DFT results

PdPt₂AgO₆ [Cmmm], +0.8% biaxial strain in the (001) plane | DFT (PBEsol) | calculated band gap: 0.00 eV